Q: What does ωB97M-V/C-PCM//B3LYP-D4 give for H3O⁺-promoted hydrolysis of the Si–O bond in the Al silicate model cluster SiF3-OAl(OH)2(H2O) in water (microsolvated by 3 extra waters, 1 mol/L etchant, associative route) (remark: this method missed its lab check; includes the metal's uptake of water; the metal may hold too few waters; forms with a further bridge, which can be much lower, were left out)?
A: The Gibbs energy of the reactant complex relative to the separated reactants (25 °C) is -35.7 kJ/mol, the Gibbs energy of the first transition state relative to the separated reactants (Si-O forms and H transfer, 25 °C) is -12.3 kJ/mol, the Gibbs energy of the first intermediate relative to the separated reactants (adduct, 25 °C) is -21.0 kJ/mol, the Gibbs energy of the second transition state relative to the separated reactants (2 H transfers, 25 °C) is 7.2 kJ/mol, the Gibbs energy of the second intermediate relative to the separated reactants (adduct, 25 °C) is -16.2 kJ/mol and the Gibbs energy of the third transition state relative to the separated reactants (Si-O breaks and H transfer, 25 °C) is 10.7 kJ/mol.

Q: What does r²SCAN ΔSCF on r²SCAN+rVV10 geometries give for a surface N atom (bonded to 3 Si, and to Si of the adsorbate; 0.1 Å below the adsorbate-free surface's top heavy atom) beside intact adsorbed SiH(NMe2)3 on beta-Si3N4 (0001) (clean surface) (θ = 0.67 nm⁻²) (remark: its lab check passed, but had no case like this; the surface is metastable, as it has a lower form; at best metastable, as a reacted form is lower)?
A: The core-level N 1s binding energy (from the vacuum level of the adsorbate-free surface, calibrated to one measured line) is 403.43 eV, the core-level N 1s binding-energy shift (relative to the substrate's own line) is 0.80 eV, the initial-state part of the N 1s shift (relative to the substrate's own line) is 0.91 eV and the final-state (screening) part of the N 1s shift (relative to the substrate's own line) is -0.11 eV.